Calculated properties

Within ωB97M-V//ωB97X-D3(BJ), the gas-phase dissociation Ta(OEt)⁻ → Ta⁻ + OEt (remark: not checked against measurements; an atom's spin-orbit lowering may be too small; a structure keeps a stray imaginary mode) is found to have an energy of dissociation at 0 K of 4.72 eV.

Within ωB97M-V//ωB97X-D3(BJ), the gas-phase dissociation Ir(Me-amd)(C2H4)⁺ → Ir(Me-amd)⁺ + C2H4 (Me-amd: N,N'-dimethylacetamidinato) (remark: not checked against measurements) is found to have an energy of dissociation at 0 K of 2.37 eV.

Within ωB97M-V//ωB97X-D3(BJ), the dissociation of ReO2Cl3⁻ into ReO2Cl2 and Cl⁻ in the gas phase (remark: not checked against measurements) is found to have an energy of dissociation at 0 K of 2.23 eV.

the gas-phase dissociation GaMe2(NiPr2)⁻ → GaMe2⁻ + NiPr2 was studied in ωB97M-V//ωB97X-D3(BJ) (remark: not checked against measurements; the ion is at best metastable), where its energy of dissociation at 0 K equals 2.13 eV.

Within ωB97M-V//ωB97X-D3(BJ), the gas-phase dissociation MoO(acac)⁻ → Mo(acac)⁻ + O (acac: acetylacetonato) (remark: not checked against measurements; spin-contaminated; a ground state's spin is unsure) is found to have an energy of dissociation at 0 K of 7.40 eV.

cleavage of free Nb(OH)2⁺ into Nb(OH) and OH with the charge remaining on Nb(OH) was studied in ωB97M-V//ωB97X-D3(BJ) (remark: not checked against measurements), where its energy of dissociation at 0 K equals 5.08 eV.

the gas-phase dissociation W(iPr)Cl5⁻ → W(iPr)Cl4⁻ + Cl was studied in ωB97M-V//ωB97X-D3(BJ) (remark: not checked against measurements; far from the other functionals), where its energy of dissociation at 0 K equals 2.60 eV.

Within ωB97M-V//ωB97X-D3(BJ), the gas-phase dissociation Ru(cod)(CO)2⁻ → Ru(CO)2⁻ + cod (cod: 1,5-cyclooctadiene) (remark: not checked against measurements) is found to have an energy of dissociation at 0 K of 2.53 eV.

cleavage of free Fe(CO)5⁺ into Fe(CO)4 and CO with the charge remaining on Fe(CO)4 was studied in ωB97M-V//ωB97X-D3(BJ) (remark: not checked against measurements; far from the other functionals; the double hybrid and the other functionals disagree; may be wrong, to judge by measurements; a ground state's spin is unsure), where its energy of dissociation at 0 K equals 0.99 eV.

the gas-phase dissociation AlH(OMe)2⁺ → AlH(OMe)⁺ + OCH3 was studied in ωB97M-V//ωB97X-D3(BJ) (remark: not checked against measurements), where its energy of dissociation at 0 K equals 1.93 eV.

Within ωB97M-V//ωB97X-D3(BJ), the gas-phase dissociation GeCl3(OAc)⁺ → GeCl3 + OAc⁺ (rearranged) (remark: not checked against measurements) is found to have an energy of dissociation at 0 K of 1.32 eV.

Within ωB97M-V//ωB97X-D3(BJ), the dissociation of gas-phase CCl2Br⁺ into CClBr⁺ and Cl (remark: not checked against measurements) is found to have an energy of dissociation at 0 K of 3.98 eV.

the dissociation of PF5⁻ into PF4 and F⁻ in the gas phase was studied in ωB97M-V//ωB97X-D3(BJ) (remark: not checked against measurements), where its energy of dissociation at 0 K equals 3.16 eV.

the gas-phase dissociation TeOF3⁺ → TeF3 + O⁺ was studied in ωB97M-V//ωB97X-D3(BJ) (remark: not checked against measurements; a ground state's spin is unsure), where its energy of dissociation at 0 K equals 5.73 eV.

Within ωB97M-V//ωB97X-D3(BJ), formation of the Cl⁺ fragment ion from gaseous BCl(OH)2⁺ by neutral loss of B(OH)2 (remark: not checked against measurements) is found to have an energy of dissociation at 0 K of 6.90 eV.

the gas-phase dissociation SeH(vinyl)⁻ → Se(vinyl)⁻ + H was studied in ωB97M-V//ωB97X-D3(BJ) (remark: not checked against measurements; the ion is at best metastable), where its energy of dissociation at 0 K equals 0.26 eV.

the gas-phase dissociation Nb(NtBu)Cl3⁺ → Nb(NtBu)Cl2⁺ + Cl was studied in ωB97M-V//ωB97X-D3(BJ) (remark: not checked against measurements), where its energy of dissociation at 0 K equals 2.79 eV.

the gas-phase dissociation SiHFI2⁻ → SiHI2⁻ + F was studied in ωB97M-V//ωB97X-D3(BJ) (remark: not checked against measurements), where its energy of dissociation at 0 K equals 4.60 eV.

Within ωB97M-V//ωB97X-D3(BJ), the gas-phase dissociation MoCp(NH2)2⁺ → MoCp(NH2) + NH2⁺ (remark: not checked against measurements; a ground state's spin is unsure) is found to have an energy of dissociation at 0 K of 8.30 eV.

Within ωB97M-V//ωB97X-D3(BJ), cleavage of free MgF(OH)⁺ into MgF and OH with the charge remaining on MgF (remark: not checked against measurements) is found to have an energy of dissociation at 0 K of 1.60 eV.

the gas-phase dissociation MoCl5(NHtBu)⁻ (in loosely held pieces) → MoCl5⁻ + NHtBu was studied in ωB97M-V//ωB97X-D3(BJ) (remark: not checked against measurements; far from the other functionals), where its energy of dissociation at 0 K equals 2.16 eV.

Within ωB97M-V//ωB97X-D3(BJ), the gas-phase dissociation GaH3(PH3)⁻ (rearranged) → GaH2(PH3) + H⁻ (remark: not checked against measurements) is found to have an energy of dissociation at 0 K of 2.74 eV.

formation of the H⁺ fragment ion from gaseous SiHFI2⁺ by neutral loss of SiFI2 was studied in ωB97M-V//ωB97X-D3(BJ) (remark: not checked against measurements), where its energy of dissociation at 0 K equals 7.66 eV.

the gas-phase dissociation HfH2F2⁻ → HfH2F + F⁻ was studied in ωB97M-V//ωB97X-D3(BJ) (remark: not checked against measurements; a structure keeps a stray imaginary mode), where its energy of dissociation at 0 K equals 4.23 eV.

Within ωB97M-V//ωB97X-D3(BJ), the gas-phase dissociation Zr(OiPr)2⁺ → Zr(OiPr) + OiPr⁺ (rearranged) (remark: not checked against measurements) is found to have an energy of dissociation at 0 K of 4.92 eV.

Within ωB97M-V//ωB97X-D3(BJ), Co(CO)(NO)(OH2)⁺ → CO⁺ + Co(NO)(OH2) (gas phase) (remark: not checked against measurements; spin-contaminated) is found to have an energy of dissociation at 0 K of 8.86 eV.

the gas-phase dissociation HCNH⁻ → HCN + H⁻ (parent molecule: iminomethyl radical) was studied in ωB97M-V//ωB97X-D3(BJ) (remark: not checked against measurements), where its energy of dissociation at 0 K equals 0.45 eV.

the gas-phase dissociation Mn2(CO)10⁻ → Mn(CO)5⁻ + Mn(CO)5 was studied in ωB97M-V//ωB97X-D3(BJ) (remark: not checked against measurements; the double hybrid and the other functionals disagree), where its energy of dissociation at 0 K equals 0.85 eV.

cleavage of free GeCl2(OH2)⁺ into GeCl2 and H2O with the charge remaining on GeCl2 was studied in ωB97M-V//ωB97X-D3(BJ) (remark: not checked against measurements), where its energy of dissociation at 0 K equals 1.55 eV.

the gas-phase dissociation PtOBr⁺ → PtO⁺ + Br was studied in ωB97M-V//ωB97X-D3(BJ) (remark: not checked against measurements), where its energy of dissociation at 0 K equals 2.17 eV.

the breakup of the free negative ion PtO⁻ into atomic platinum and O⁻ was studied in ωB97M-V//ωB97X-D3(BJ) (remark: not checked against measurements; unsure, as CCSD(T) disagrees; includes a large, rough spin-orbit shift; a ground state's spin is unsure), where its energy of dissociation at 0 K equals 4.30 eV.

Within ωB97M-V//ωB97X-D3(BJ), the gas-phase dissociation MoCpH(CO)⁺ → MoCpH⁺ + CO (remark: not checked against measurements) is found to have an energy of dissociation at 0 K of 1.35 eV.